{"compound": "LiYb2In3", "space_group": "P3m1", "method": "r2SCAN", "shear modulus [GPa]": 24, "Young's modulus [GPa]": 60}
{"compound": "ordered ThI0.5Cl3.5", "space_group": "C2", "method": "r²SCAN+rVV10", "density [g/cm³]": 4.52}
{"compound": "molybdenum(III) fluoride", "space_group": "R-3c", "method": "r²SCANh", "magnetic moment [μB/atom]": 0.00}
{"compound": "Bi1 Br1 Pb1 Se2", "space_group": "C2/m", "method": "HSE06", "calculated band gap [eV]": 1.45}
{"compound": "Ca3Cu2O4I2", "space_group": "I4/mmm", "method": "r²SCAN+rVV10", "magnetic moment [μB/atom]": 0.00}
{"compound": "Mn2 Pd1 Sb4 Sr2", "space_group": "P4mm", "method": "r2SCAN", "largest atomic moment [μB]": 4.14, "magnetisation [T]": 0.00, "size of the spin polarisation at Fermi level [%]": 0.0, "lead of parallel spins over the best other order [meV per magnetic atom]": -236}
{"compound": "B2 Ba1 F2 O3", "space_group": "P31m", "method": "HSE06", "magnetic moment [μB/atom]": 0.00}
{"compound": "B3 Co1 Ta1", "space_group": "Cmcm", "method": "PBE", "formation energy [eV/atom]": -0.57}
{"compound": "B2 O7 Si2", "space_group": "C2", "method": "PBE", "calculated least direct gap [eV]": 6.21}
{"compound": "Ag2 Au7 Na3", "space_group": "R-3m", "method": "r2SCAN", "magnetic moment [μB/atom]": 0.00}
{"compound": "Am2 Ba3 O5 Te1", "space_group": "Pmmm", "method": "r2SCAN", "formation energy [eV/atom]": -2.83}
{"compound": "Th7Fe3", "space_group": "P63mc", "method": "r2SCAN", "lead of the best altermagnetic order over the best other [meV per magnetic atom]": 5.4, "largest altermagnetic splitting [eV]": 0.11, "spin polarisation of a current along its best direction [%]": 0.0}
{"compound": "silver(I) tricyanomethanide", "space_group": "Ima2", "method": "r2SCAN", "formation energy [eV/atom]": 0.50}
{"compound": "As2 Ge1 Li2 Mg4", "space_group": "Imm2", "method": "r2SCAN", "formation energy [eV/atom]": -0.69}
{"compound": "lead chloroiodide", "space_group": "P4/nmm", "method": "r²SCAN+rVV10", "energy above competing phases [meV/atom]": 15}
{"compound": "B1 In1 Mg2 O5", "space_group": "Pm", "method": "r2SCAN", "shear modulus [GPa]": 74, "Young's modulus [GPa]": 191}